Simulation summary

* MgUI6 (C2/c): r²SCAN+rVV10 net magnetization 0.25 μB/atom